DFT results

Compound	Symmetry	Case	Method	Remark	E_form [eV]
K₃SiTe₃	C2/m	neutral vacancy on the Si sublattice (V_Si), 28 atoms per supercell, pure elements as reference	r²SCAN+D3(BJ)	doubtful: it includes the strain energy of another functional's geometry	2.9
LaHfNbN₃	P2₁/m	neutral Hf antisite on the Nb site (Hf_Nb), 24 atoms per supercell, pure elements as reference	DFT-PBEsol	-	-0.6